Calculated properties

formula	symmetry	system	theory	remark	result
B adatom on Si-terminated NiSi2(111)	-	-	rev-vdW-DF2	this method missed its lab check	ΔE_form (ref. BH3(g) and H2(g)) 0.53 eV
amorphous InGaZnO4 (a-InGaZnO4)	-	O atom (bonded to 2 Ga and 1 Zn; 3.77 Å from the defect) at an O vacancy holding one H (charge -1; as H on metal; the missing O was bonded to 1 Ga and 2 Zn; nearest metals Zn at 1.9 Å, Ga at 2.0 Å, Zn at 2.1 Å, Ga at 2.6 Å and Zn at 2.9 Å)	r2SCAN	not checked against measurements; a learned potential made the glass; metals trap two of the electrons, and in HSE06 such forms are almost never as stable as charge +1; includes a lasting rearrangement of the glass; without the cell's charged background, about 0.2 eV higher per unit of positive charge; with the core hole its sign may differ	O 1s binding energy shift in the initial-state approximation, relative to the O mean in the pristine film -0.12 eV; initial-state O 1s core-level binding energy shift relative to the same atom in the defect-free structure -0.32 eV
CH3C(CH2)CH3 adsorbed on Mo/N-terminated β-Mo2N(001)	-	-	rev-vdW-DF2	this method missed its lab check on binding energies	harmonic Gibbs free energy of adsorption at 10 Pa and 200 °C -0.14 eV; harmonic Gibbs free energy of adsorption at 10 Pa and 300 °C 0.13 eV; harmonic Gibbs free energy of adsorption at 10 Pa and 400 °C 0.39 eV
amorphous indium-gallium oxide (3:1 In:Ga)	-	In atom (neighbours O at 2.07, 2.10, 2.11, 2.19 and 2.23 Å; nearest metal In at 3.22 Å; 2.44 Å from the defect) at interstitial H (charge +1; as a hydroxyl; nearest metals In at 2.4 Å, Ga at 2.6 Å, In at 2.7 Å, In at 2.9 Å and Ga at 3.2 Å)	r2SCAN	such values missed their lab check, which had only other elements; a learned potential made the glass	¹¹⁵In quadrupolar coupling constant C_Q -101 MHz; quadrupolar asymmetry parameter ηQ 0.71
Y3Zn11	Immm	r2SCAN-optimized geometry with lattice parameters a < b < c	PBEsol + Boltzmann transport with a constant mean free path	the same calculation in r2SCAN missed its lab check; a component's sign depends on the scattering that is assumed	295 K ordinary Hall coeff. (low field, B along a, − for electrons, + for holes) 4.61 ×10⁻¹⁰ m³/C; low-field ordinary Hall constant at 295 K for a field applied along the b direction (positive if hole-like) 0.542 ×10⁻¹⁰ m³/C; low-field ordinary RH (295 K, H ∥ c) 0.643 ×10⁻¹⁰ m³/C; directional mean of the ordinary Hall coefficient for ωcτ ≪ 1 at 295 K (RH < 0 for electrons) 1.93 ×10⁻¹⁰ m³/C
HF* → F* + H* on CO-precovered Ru(0001) (3.9 CO/nm²)	-	1.02 nm² surface supercell	RPBE//rev-vdW-DF2	the reactant is unbound in this method, so this means little	reaction barrier measured from the adsorbed reactant 0.45 eV
non-crystalline HfO2	-	one He atom, one amorphous cell, at its Hf3O3 ring bottleneck, nearest atom 1.62 Å from the center in the gas-free matrix, minimum penetrant–matrix distance He–O 1.94 Å	r2SCAN+rVV10	not checked against measurements; a learned potential made the glass	activation energy for permeation, from the gas phase to the top of the easiest path through the glass 2.18 eV; percolation barrier for diffusion through the glass, measured from the deepest site 1.59 eV; ZPVE contribution to the permeation energy barrier 0.10 eV
bare W(110)	-	reaction Ru(EtCp)2 → C14H17Ru* + H* (by C-H scission; Ru(EtCp)2 = bis(ethylcyclopentadienyl)ruthenium), 1.13 nm² cell, gas at 10 Pa	transition-state theory on optB88-vdW//r2SCAN+rVV10	r2SCAN+rVV10 missed its lab check on sticking probabilities; crowded by its periodic images; the adsorbed molecule has a nearly broken bond	kB T² d ln k/dT for the reaction from the adsorbed state at 250 °C 0.33 eV; log10 of the rate constant from the adsorbed state in s⁻¹ at 250 °C 10.1
amorphous In-Ga-Zn-O (In:Ga:Zn = 1:1:2)	-	Ga atom (bonded to 4 O; 4.00 Å from the defect) at an O vacancy holding two H (charge 0; as two H on metals; the missing O was bonded to 3 In and 1 Zn; nearest metals In at 2.1 Å, Zn at 2.3 Å, In at 2.5 Å, In at 2.6 Å and Zn at 3.4 Å)	LAK on r2SCAN geometries	such values missed their lab check; a learned potential made the glass; includes a lasting rearrangement of the glass	⁷¹Ga C_Q 15.1 MHz
amorphous SiO2 with 1.4 free OH per nm²	-	one impact of a neutral 35 eV Ar atom, incident along the normal, aimed at a point 0.1 Å from the highest Si atom, on a line that passes 1.28 Å from O at the top and 1.96 Å from H 0.1 Å above the top, slab at 0 K	RPBE on r2SCAN geometries	not checked against measurements; a longer run might end differently; one trajectory, not a mean; a learned potential made the glass	reaction energy for initial slab + free projectile → relaxed slab + outgoing species at rest 3.52 eV
the gas-phase reaction Ir(allyl)(cod) + NH3 → Ir(NH2)(cod) + propene	-	cod: 1,5-cyclooctadiene	CCSD(T)//PBE0-D3(BJ)	not checked against measurements; a species has a lower, rearranged form	reaction enthalpy at 298 K 106.7 kJ mol⁻¹
hydrogen interstitial defect in a-Ga-Zn-O, Ga/Zn = 2/1	-	avg. over sites	r2SCAN + transition-state theory	a learned potential made the glass; not checked against measurements	order of magnitude (log10) of the per-second rate at which the proton moves to another O by its lowest-barrier hop at 100 °C, charge state +1 5.2; order of magnitude (log10) of the per-second rate at which the proton moves to another O by its lowest-barrier hop at 250 °C, charge state +1 7.4; order of magnitude (log10) of the per-second rate at which the proton moves to another O by its lowest-barrier hop at 400 °C, charge state +1 8.6